Calculated properties

Formula & Space group & Method & Theoretical VBM–CBM gap [eV] \\
\hline
Hf4CN3 & Amm2 & hybrid DFT (HSE06) & 0.00 \\